Computed values

1. SiAsS, two-dimensional structure: HSE12s E_vac − E_VBM 6.10 eV
2. LaHS2 [P21/m], (010) surface, 13.2 Å film: BLYP E_vac − E_VBM 5.36 eV
3. CsScS2 [P63/mmc], (11-20) surface, 3.8 Å film: r2SCAN+rVV10 E_vac − E_VBM 5.19 eV
4. ReMo3TaS10, W dopant on a Mo site (W_Mo) (site 3 of 3) in a sheet, substituted fraction x = 1/6: r2SCAN E_vac − E_VBM 5.38 eV
5. Mo2SSe2Te, neutral Se vacancy (site 1 of 2) in a sheet, 36-atom cell: LDA (remark: doubtful) E_vac − E_VBM 4.97 eV
6. diphosphorus trisulfide [Pmn21], two-dimensional structure, 4-layer: PBEsol+D3(BJ) E_vac − E_VBM 6.05 eV
7. Rb2AgAuH6 [I4/mmm], (100) surface, 5.8 Å film: MS-PBEl E_vac − E_VBM 4.86 eV
8. Cr2MnAg2S6 [C2/m], (010)-oriented surface, 15.4 Å thick: r2SCAN E_vac − E_VBM 5.46 eV
9. In4PAs3 [Cm], (010) surface, 8.5 Å film: r2SCAN E_vac − E_VBM 5.22 eV
10. Al2GaTe3 [C2/m], two-dimensional structure, layer count 1: HISS E_vac − E_VBM 5.64 eV
11. La2PAs [R-3m], (11-20)-oriented surface, 8.5 Å thick: LDA+SOC E_vac − E_VBM 3.67 eV
12. AlNaP2Se6, neutral antisite Al on the Na sublattice (Al_Na) in a sheet, cell size N_atoms = 40: HISS E_vac − E_VBM 4.23 eV
13. Al2ScYN4 [R3m], (11-20)-oriented surface, 4.7 Å thick: HSE06 E_vac − E_VBM 4.23 eV
14. ZnMg3O4 [P4/nmm], (100)-oriented surface, 6.0 Å thick: PBEsol E_vac − E_VBM 4.57 eV
15. Ag2MgGeS4 [I-4], (100)-oriented surface, 8.5 Å thick: PBEsol E_vac − E_VBM 6.04 eV
16. InAlSe2 [C2/c], (010) surface, 12.1 Å film: HSE06 E_vac − E_VBM 5.97 eV
17. Sr2ZnPAs [Cmc21], (110) surface, 16.3 Å film: r2SCAN+D3(BJ)-ATM E_vac − E_VBM 2.73 eV
18. HgMgI2 [R-3m], (11-20)-oriented surface, 6.1 Å thick: AM05 E_vac − E_VBM 5.32 eV
19. ZnTlLiSe2 [C2/m], (010)-oriented surface, 4.1 Å thick: HSE12+SOC E_vac − E_VBM 5.67 eV
20. SnYCsCl6 [P312], (11-20)-oriented surface, 14.3 Å thick: MGGAC E_vac − E_VBM 6.57 eV
21. Hg2MgSeTe2 [Cm], (010)-oriented surface, 9.0 Å thick: PBEsol E_vac − E_VBM 5.39 eV
22. TiGeTe6 [C2/m], sheet, 2 layers: optB86b-vdW E_vac − E_VBM 4.90 eV
23. Mg2CaS3 [P-3m1], (11-20)-oriented surface, 9.4 Å thick: PBEsol E_vac − E_VBM 4.69 eV
24. SnMg3SrN4 [Cm], (010)-oriented surface, 5.2 Å thick: HSE06 E_vac − E_VBM 4.18 eV
25. TiCsO6I [P312], (11-20)-oriented surface, 5.2 Å thick: HISS+SOC E_vac − E_VBM 8.66 eV
26. PbSbO2I [Cmcm], (100)-oriented surface, 5.7 Å thick: BEEF-vdW E_vac − E_VBM 6.43 eV
27. Sn4TiSe10 [C2/m], two-dimensional structure, 2-layer: r2SCAN E_vac − E_VBM 6.04 eV
28. ZnKP, film, in (11-20) orientation,, ca. 8 Å thick, outermost potassium exchanged for sodium: HSE06 E_vac − E_VBM 5.09 eV
29. zinc telluride [P42/mnm], (100)-oriented surface, 18.5 Å thick: HSE06 E_vac − E_VBM 5.85 eV [measured: ZnTe (F-43m): ionisation energy 5.79 eV]
30. HfSTe [P3m1], two-dimensional structure, layer count 1: r2SCAN E_vac − E_VBM 4.82 eV
31. InAl3N2As2 [P3m1], (11-20) surface, 5.5 Å film: r2SCAN E_vac − E_VBM 5.28 eV
32. Hg2MgSSe2 [Cmc21], (010)-oriented surface, 10.9 Å thick: HSE06 E_vac − E_VBM 6.20 eV